With rev-vdW-DF2, we obtain for the reaction Ru(dmbd)(CO)3* → Ru(CH3C(CH2)C(CH2)CH2)(CO)3* + H* on Al-terminated RuAl(100) precovered with 14.9 Al per nm² (1.61 nm² cell, dmbd: 2,3-dimethylbutadiene) (remark: the barrier may be far too high, as the path may not begin at the reactant's lowest pose; the layer is metastable; DFT didn't follow the whole path) a zero-point energy correction to the forward activation energy of -0.17 eV.

With rev-vdW-DF2, we obtain for the band of the symmetric W-F stretch of F bonded to W (one mode per cell) at the reacting site after the step WF6 → WF5* + F* on (2×2)-O/Ru(0001), 0.25 ML in hcp hollow sites (cell covering 1.0 square nanometres) (remark: not checked against measurements; the product may have lower forms) an IR intensity per cell with the field normal to the surface of 130 km/mol.

With r²SCAN, we obtain for a Zn atom (bonded to 4 O at 1.91 to 2.15 Å) in non-crystalline In–Ga–Zn oxide with [In]:[Ga]:[Zn] = 3:2:1 (defect-free quenched configuration #3) (remark: such values missed their lab check; a learned potential made the glass) a C_Q(⁶⁷Zn) of 29.8 MHz and a quadrupole asymmetry parameter η of 0.45.

Calculations on the reaction O-H* + InMe3 → O-InMe2* + CH4 (first ligand exchange) on hydroxylated m-ZrO2(001) (7.5 bridging OH nm⁻²) (calculated in a cell of 1.07 square nanometers) with RPBE//r²SCAN+rVV10 (remark: not checked against measurements) yield an adsorption energy E_ads of the reactant (negative = exothermic) of 0.25 eV, an energy of the separated products relative to the separated reactants of -1.12 eV, an energy of the separated products relative to the separated reactants for the best site identified of -1.02 eV, a ΔE_rxn from separated reactants to products still adsorbed on the surface of -0.97 eV and a desorption energy E_des of the gaseous product of -0.15 eV.

Calculations on a lanthanum substitutional on zirconium paired with a nitrogen substitutional on oxygen in zircon (ZrSiO4) (0 charge state, spin-1, near-Cs symmetry) with DD-PBE0 on HSE06 geometries (remark: the ground state is unsure) yield an integrated spin density summed over all La sites of 0.02 electrons, an integrated spin density summed over all N sites of 1.70 electrons, an integrated spin density summed over all O sites of 0.30 electrons, an integrated spin density summed over all Si sites of 0.00 electrons and an integrated spin density summed over all Zr sites of -0.02 electrons.

With DD-RSH-CAM, we obtain for a tin substitutional on aluminum in GaAlSb2 (space group P-4m2, tetragonal) (atomically ordered alloy) (remark: this method missed its lab check) a highest stable charge state of 1 e and a lowest thermodynamically stable charge state of 0.00 e.

Calculations on the gas-phase reaction Ti(NEt2)(OMe)3 → Ti(OMe)3 + NEt2 with PBE0-D3(BJ) (remark: not checked against measurements) yield a reaction entropy ΔSr (298 K, 1 bar) of 199 J/(mol K).

With HSE06 ΔSCF on r²SCAN+rVV10 geometries, we obtain for a C atom (in C8H19HfN2; bonded to 2 H, N and C; one of 3 alike) of the adsorbed product of the step O-Hf(NEt2)3* → O-Hf(NEt2)(NEtCHMe)* + HNEt2 (earlier: Hf(NEt2)4 binds at O-H and loses NEt2 as HNEt2) on OH-terminated α-cristobalite SiO2(101) bearing 4.9 single Si–OH groups per square nanometer (coverage = 0.61/nm2) (remark: not checked against measurements; the product may have lower forms) a core-level C 1s binding-energy shift (relative to C bonded to 2 H, N and C in gaseous Hf(NEt2)4, a mean over 8 such atoms) of -0.06 eV.